Computed values

formula & case & method & remark & optical effective mass of the valence-band holes [m₀] & intraband plasma frequency [eV] \\
\hline
SiGe (space group F-43m) doped with 3.7×10²⁰ cm⁻³ Al occupying 1.56% of the Ge sublattice & ordered alloy phase, periodic dopants in the neutral charge state, undoped r2SCAN lattice vectors, spin-orbit effects omitted & LAK on r²SCAN geometries & the same calculation in HSE06 missed its lab check & 0.322 & 1.25 \\
2H-stacked MoSe2 (P63/mmc) in which vanadium substitutes for 3.12% of the molybdenum atoms (impurity density 5.0×10²⁰ cm⁻³) & bulk layered structure, periodically repeated neutral impurities, r2SCAN+rVV10 lattice of the pure host, spin-orbit coupling not included & LAK on r²SCAN+rVV10 geometries & the same calculation in HSE06 missed its lab check; the sampled k-points may miss some valleys & 1.04 & 0.817 \\
2H-stacked WS2 (P63/mmc) in which vanadium substitutes for 4.17% of the tungsten atoms (impurity density 7.7×10²⁰ cm⁻³) & bulk layered structure, periodically repeated neutral impurities, r2SCAN+rVV10 lattice of the pure host, spin-orbit coupling not included & LAK on r²SCAN+rVV10 geometries & the same calculation in HSE06 missed its lab check & 0.805 & 1.15 \\
Al-doped Si3Ge (P-4m2, 2.08% of Ge sites substituted, 2.5×10²⁰ cm⁻³) & ordered alloy phase, periodic dopants in the neutral charge state, undoped r2SCAN lattice vectors, spin-orbit effects omitted & LAK on r²SCAN geometries & the same calculation in HSE06 missed its lab check & 0.339 & 1.01 \\
Ga-doped 3C-SiC (F-43m) with 3.12% of the Si sites substituted (1.5×10²¹ cm⁻³) & periodic charge-neutral doping, pristine r2SCAN lattice constants, SOC not included & r2SCAN & the same calculation in HSE06 missed its lab check & 0.743 & 1.67 \\
SiGe (space group F-43m) doped with 2.2×10²⁰ cm⁻³ Ga occupying 0.926% of the Si sublattice & ordered alloy phase, periodic dopants in the neutral charge state, undoped r2SCAN lattice vectors, spin-orbit effects omitted & LAK on r²SCAN geometries & the same calculation in HSE06 missed its lab check & 0.310 & 0.983 \\
2H-stacked WSe2 (P63/mmc) in which niobium substitutes for 2% of the tungsten atoms (impurity density 3.2×10²⁰ cm⁻³) & bulk layered structure, periodically repeated neutral impurities, r2SCAN+rVV10 lattice of the pure host, spin-orbit coupling not included & TASK on r²SCAN+rVV10 geometries & the same calculation in HSE06 missed its lab check; the sampled k-points may miss some valleys & 0.839 & 0.728 \\
2H-stacked WS2 (P63/mmc) in which phosphorus substitutes for 1% of the sulfur atoms (impurity density 3.7×10²⁰ cm⁻³) & bulk layered structure, periodically repeated neutral impurities, r2SCAN+rVV10 lattice of the pure host, spin-orbit coupling not included & LAK on r²SCAN+rVV10 geometries & the same calculation in HSE06 missed its lab check & 0.715 & 0.842 \\
B-doped Si3Ge (P-4m2, 6.25% of Ge sites substituted, 7.5×10²⁰ cm⁻³) & ordered alloy phase, periodic dopants in the neutral charge state, undoped r2SCAN lattice vectors, spin-orbit effects omitted & TASK on r²SCAN geometries & the same calculation in HSE06 missed its lab check & 0.317 & 1.81 \\
2H-stacked WS2 (P63/mmc) in which arsenic substitutes for 2.08% of the sulfur atoms (impurity density 7.7×10²⁰ cm⁻³) & bulk layered structure, periodically repeated neutral impurities, r2SCAN+rVV10 lattice of the pure host, spin-orbit coupling not included & TASK on r²SCAN+rVV10 geometries & the same calculation in HSE06 missed its lab check & 0.781 & 1.16 \\
diamond (Fd-3m) with B_C defects at a concentration of 2.8×10²¹ cm⁻³ (site fraction 1.56%) & periodic charge-neutral doping, pristine r2SCAN lattice constants, SOC not included & HSE06 on r²SCAN geometries & this method missed its lab check & 0.516 & 2.72 \\
SiGe (space group F-43m) doped with 2.2×10²⁰ cm⁻³ Al occupying 0.926% of the Si sublattice & ordered alloy phase, periodic dopants in the neutral charge state, undoped r2SCAN lattice vectors, spin-orbit effects omitted & r2SCAN & the same calculation in HSE06 missed its lab check & 0.292 & 1.01 \\